Computed values

an O vacancy holding two H in amorphous In-Zn oxide (In:Zn = 1:5), mean over sites
functional: DD-PBE0
remark: a learned potential made the glass; not checked against measurements; in r2SCAN it would probably ionise first at some sites; a larger cell would probably lower r2SCAN's barrier at most sites
lowest single-hop barrier (charge 0, from two H on metals to H2): 1.42 eV

gas-phase reaction Ge(NH2)2 → Ge(NH2) + NH2
functional: ωB97M(2)//PBE0-D3(BJ)
remark: not checked against measurements
bond dissociation enthalpy at 298 K: 360.6 kJ/mol

P21/c-phase ZrO$_{2}$ with 6.25% Si on cation sites, the dopants filling adjacent cation planes in turn, with the plane normal along the polar phase's b axis, no external stress, supercell composition Zr$_{30}$Si$_{2}$O$_{64}$
functional: r2SCAN+rVV10
remark: not checked against measurements; the monoclinic phase is strongly distorted
mean optical permittivity: 4.77

polar orthorhombic (Pca21) Hf$_{0.5}$Zr$_{0.5}$O$_{2}$, film orientation (111), biaxial strain +3%, one Hf$_{16}$Zr$_{16}$O$_{64}$ SQS, switching path: uniform, via Pbcm, oxygen through the cation planes
functional: HSE06 on r2SCAN+rVV10 geometries
remark: not checked against measurements
switching barrier: 207.8 meV per formula unit

K substituting for Pb at the head-to-tail 90° (101) domain wall in tetragonal PbTiO$_{3}$, defect coordinates (0, 0, 0) referred to the nonpolar parent cell, charge q = -1, wall coverage of one defect per 89 Å²
functional: PBEsol on r2SCAN+rVV10 geometries
remark: not checked against measurements; the periodic cell distorts the wall's potential step; uncorrected for its images' field, which can attract the wall
binding energy to the wall (positive if they attract): 0.068 eV
size of its energy difference between the two domains: 0.002 eV

α-quartz SiO$_{2}$, Sn$_{\mathrm{Si}}$–H$_{\mathrm{i}}$ complex, charge -1, C1 symmetry, local vibrational mode: the highest of 2, mainly a stretch of O-H
functional: DFT-r2SCAN
remark: rough, as the stretch pulls hard on its neighbours
harmonic wavenumber: 3175 cm-1
harmonic wavenumber (72-site cell, one k-point): 3114 cm-1
harmonic wavenumber (D in place of the defect's H): 2322 cm-1
harmonic wavenumber (¹⁸O in place of ¹⁶O at an O 0.99 Å from the defect's H): 3164 cm-1

rupture of the Si–N bond of SiF$_{3}$-N(SiH$_{3}$)$_{2}$ (a model cluster for silicon nitride) by a water molecule with the aid of the F⁻ anion in aqueous solution, 1 M etchant plus 3 more explicit water molecules, associative channel, second alternative to the lowest channel identified
functional: ωB97M-V/C-PCM//B3LYP-D4
remark: this method missed its lab check; rough, as a constrained structure stands in for a saddle; ωB97M-V's Si-N barriers are far below those from measured etch rates
Gibbs energy barrier at 25 °C (largest rise from the reactants or any minimum reached first): 70.3 kJ/mol

RuSi (Pm-3m), antisite disorder, long-range order parameter 0.51, where 1 is ordered and 0 random
functional: LDA on PBEsol geometries
remark: the lattice partly rebuilt itself on relaxing; a cell changed shape, which a film might not allow
density of states at the Fermi level: 0.45 states/(eV atom)
energy above the perfect crystal: 0.327 eV/atom

cuprite Cu$_{2}$O, Mn$_{\mathrm{Cu}}$
functional: DFT-r2SCAN
unpaired electrons (charge +1): 5
unpaired electrons (charge 0): 4
local moment on the Mn atom (charge +1, in its PAW sphere): 4.18 μB
local moment on the Mn atom (charge 0, in its PAW sphere): 3.99 μB

gaseous Mg(NHMe)2, name: bis(methylamido)magnesium
functional: binary-encounter-Bethe (BEB) theory on Hartree-Fock orbitals with an ωB97M-V threshold
remark: not checked against measurements
electron-impact ionization rate coefficient (Maxwellian electrons, kT = 2 eV): 8.9e-16 m³/s
electron-impact ionization rate coefficient (Maxwellian electrons, kT = 3 eV): 5.1e-15 m³/s
electron-impact ionization rate coefficient (Maxwellian electrons, kT = 5 eV): 2.5e-14 m³/s
electron-impact ionization rate coefficient (Maxwellian electrons, kT = 10 eV): 1.1e-13 m³/s

AlOF (amorphous), reaction Al(hfac)2* + F* + Hhfac(g) → Al(hfac)3* + HF(g) at a top Al atom (originally bonded to 4 F and 2 O), rebuilt surface geometry, in-plane cell area 1.39 nm²
functional: HSE06-D3(BJ)//r2SCAN+rVV10
remark: not checked against measurements; a state may be metastable; crowded by its periodic images; one site of one small amorphous model
reaction energy of the ligand's uptake: 1.25 eV

A-La$_{2}$O$_{3}$, H$_{\mathrm{i}}$, energetically preferred configuration in each charge state
functional: DFT-r2SCAN
remark: not checked against measurements
transition level above valence band (+1/-1): 2.55 eV
pressure coefficient of the transition level's height above the valence band (+1/-1): -10 meV/GPa
pressure coefficient of the transition level's depth below the conduction band (+1/-1): 12 meV/GPa